Pnma GaO2H(100) on Cm B4C(010) was studied in r2SCAN+rVV10 with HSE06 band edges, where its hole barrier from the film into the substrate equals -3.42 eV and its electron barrier from the substrate into the film equals -1.68 eV.
Pnma YF3(101) on P-3m1 La2O2S(0001) was studied in r2SCAN+rVV10 with HSE06 band edges, where its hole barrier from the film into the substrate equals -3.98 eV and its electron barrier from the substrate into the film equals 2.25 eV.
Fd-3m La2Zr2O7(110) on R3m Sb2TeSe2(0001) was studied in r2SCAN+rVV10 with HSE06 band edges, where its hole barrier from the film into the substrate equals -1.71 eV and its electron barrier from the substrate into the film equals 3.33 eV.
Within r2SCAN+rVV10 with HSE06 band edges, zinc-blende BeTe(110) deposited on tetragonal AlGaAs2(100) [zincblende (110)] (remark: not checked against measurements) is found to have a hole barrier from the film into the substrate of -0.11 eV and an electron barrier from the substrate into the film of 0.52 eV.
chalcopyrite MgGeAs2(001) deposited on cubic CdS(100) was studied in r2SCAN+rVV10 with HSE06 band edges (remark: not checked against measurements), where its hole barrier from the film into the substrate equals 0.97 eV and its electron barrier from the substrate into the film equals 0.38 eV.
Within HSE06, tetragonal AlInP2(112) [zincblende (110)] deposited on cubic AlAs(110) (remark: not checked against measurements) is found to have a hole barrier from the film into the substrate of -0.09 eV and an electron barrier from the substrate into the film of 0.11 eV.
Within r2SCAN+rVV10 with HSE06 band edges, I-42d AgInTe2(110) on P-4m2 CdZnTe2(112) [zincblende (110)], fit 2 (remark: not checked against measurements) is found to have a hole barrier from the film into the substrate of 0.19 eV and an electron barrier from the substrate into the film of -0.54 eV.
Within r2SCAN+rVV10, tetragonal HgCdTe2(112) [zincblende (110)] deposited on tetragonal CdZnTe2(112) [zincblende (110)], coincidence cell 4 (remark: not checked against measurements) is found to have a hole barrier from the film into the substrate of 0.13 eV and an electron barrier from the substrate into the film of -0.93 eV.
Within r2SCAN+rVV10 with HSE06 band edges, R-3m Bi2Se3(0001) on Fm-3m KH(110) is found to have a hole barrier from the film into the substrate of -0.19 eV.
Within r2SCAN+rVV10 with dielectric-dependent hybrid r2SCAN band edges, F-43m ZnTe(110) on I-42d AgAlTe2(110) (remark: not checked against measurements) is found to have a hole barrier from the film into the substrate of 0.02 eV and an electron barrier from the substrate into the film of 0.04 eV.
cubic CuBr(110) deposited on fluorite CaF2(110) was studied in r2SCAN+rVV10 with HSE06 band edges, where its hole barrier from the film into the substrate equals 4.60 eV and its electron barrier from the substrate into the film equals -2.71 eV.
cubic MgAl2O4(111) deposited on foordite SnNb2O6(100) was studied in r2SCAN+rVV10 with HSE06 band edges, where its hole barrier from the film into the substrate equals -1.86 eV and its electron barrier from the substrate into the film equals 2.93 eV.
Within HSE06, tetragonal ZnSnP2(110) deposited on tetragonal CuInS2(110) (remark: not checked against measurements) is found to have a hole barrier from the film into the substrate of 0.18 eV and an electron barrier from the substrate into the film of 0.71 eV.
Within r2SCAN+rVV10 with HSE06 band edges, cubic GaSb(110) deposited on chalcopyrite CuInTe2(110) is found to have a hole barrier from the film into the substrate of 0.36 eV.
hexagonal MoSe2(0001) deposited on orthorhombic LiC(101) was studied in r2SCAN+rVV10 with HSE06 band edges, where its hole barrier from the film into the substrate equals 0.92 eV and its electron barrier from the substrate into the film equals -2.32 eV.
orthorhombic BaTiO3(010) deposited on rutile CoF2(100) was studied in r2SCAN+rVV10 with HSE06 band edges, where its hole barrier from the film into the substrate equals -0.28 eV and its electron barrier from the substrate into the film equals -1.73 eV.
I-42d CuAlTe2(110) on F-43m CdSe(110) was studied in r2SCAN+rVV10, where its hole barrier from the film into the substrate equals 1.14 eV.
Within r2SCAN+rVV10 with HSE06 band edges, rhombohedral Bi2Se3(0001) deposited on zircon-type YVO4(100) is found to have a hole barrier from the film into the substrate of 2.70 eV.
P42/mnm MgTa2O6(100) on P4/nmm PbBrF(001) was studied in r2SCAN+rVV10 with HSE06 band edges, where its hole barrier from the film into the substrate equals -0.98 eV.
orthorhombic Na2S5(110) deposited on cubic ZnGa2O4(110) was studied in r2SCAN+rVV10 with HSE06 band edges, where its hole barrier from the film into the substrate equals 2.45 eV and its electron barrier from the substrate into the film equals 0.81 eV.
tetragonal GeO2(110) deposited on cubic ScPdSb(110) was studied in r2SCAN+rVV10 with HSE06 band edges, where its hole barrier from the film into the substrate equals -3.48 eV and its electron barrier from the substrate into the film equals -0.13 eV.
Within r2SCAN+rVV10 with HSE06 band edges, R3m KBrO3(11-20) on P63/mmc MoTe2(0001) is found to have a hole barrier from the film into the substrate of -2.19 eV and an electron barrier from the substrate into the film of 1.38 eV.
Within r2SCAN+rVV10 with HSE06 band edges, orthorhombic Ca2Ga2O5(010) deposited on cubic ZnS(110) is found to have a hole barrier from the film into the substrate of -1.14 eV and an electron barrier from the substrate into the film of -0.54 eV.
Within r2SCAN+rVV10 with HSE06 band edges, cubic ScN(100) deposited on triclinic In4Sn3O12(01-1) is found to have a hole barrier from the film into the substrate of 3.08 eV and an electron barrier from the substrate into the film of 1.22 eV.
Within r2SCAN+rVV10 with HSE06 band edges, orthorhombic Si2N2O(010) deposited on hexagonal BeO(11-20) is found to have a hole barrier from the film into the substrate of 1.84 eV and an electron barrier from the substrate into the film of -1.10 eV.
Within r2SCAN+rVV10 with HSE06 band edges, cubic RuGe(100) deposited on ferroelectric orthorhombic HfO2(100) is found to have a hole barrier from the film into the substrate of 3.58 eV and an electron barrier from the substrate into the film of -1.91 eV.
Within r2SCAN+rVV10 with HSE06 band edges, Pnma YCuS2(100) on P63/mmc WS2(0001) is found to have a hole barrier from the film into the substrate of -0.69 eV and an electron barrier from the substrate into the film of 0.46 eV.
Within r2SCAN+rVV10 with HSE06 band edges, tetragonal ZnSnP2(101) deposited on tetragonal ZnSnAs2(101), coincidence cell 3 (remark: not checked against measurements) is found to have a hole barrier from the film into the substrate of -0.47 eV and an electron barrier from the substrate into the film of 0.60 eV.
cubic Ge(111) deposited on monoclinic LaNbO4(22-1) was studied in r2SCAN+rVV10 with HSE06 band edges, where its hole barrier from the film into the substrate equals 3.67 eV and its electron barrier from the substrate into the film equals -0.92 eV.
Within r2SCAN+rVV10 with HSE06 band edges, rhombohedral BiAlO3(11-20) deposited on hexagonal MoS2(0001) is found to have a hole barrier from the film into the substrate of -1.80 eV.
cubic CuI(110) deposited on orthorhombic Sr3GeO(100) was studied in r2SCAN+rVV10 with HSE06 band edges, where its hole barrier from the film into the substrate equals -2.09 eV and its electron barrier from the substrate into the film equals -0.19 eV.
γ-AgI(100) deposited on cubic CdTe(100), coincidence cell 2 was studied in r2SCAN+rVV10 with HSE06 band edges (remark: not checked against measurements), where its hole barrier from the film into the substrate equals 0.07 eV and its electron barrier from the substrate into the film equals 1.06 eV.